r2SCAN+U run on MnBiLiF6 (P-31c) finished: absolute value of the spin moment μS at the Mn site (SOC included) = 4.25 Bohr magnetons
DFT-r2SCAN run on PbRhTeO6 (P-31c) finished: absolute value of the spin moment μS at the Rh site (SOC included) = 0.45 Bohr magnetons
DFT-r2SCAN run on Ir4FeTi5 (P4/mmm) finished: absolute value of the spin moment μS at the Fe site (SOC included) = 1.71 Bohr magnetons, total spin moment M_spin with spin–orbit coupling (SOC) = 0.71 μB per formula unit
DFT-r2SCAN run on CuCm2(SO4)2(TeO3)2 (P-1) finished: absolute value of the spin moment μS at the Cu site (SOC included) = 0.69 Bohr magnetons, Cm spin moment magnitude (with SOC) = 6.28 Bohr magnetons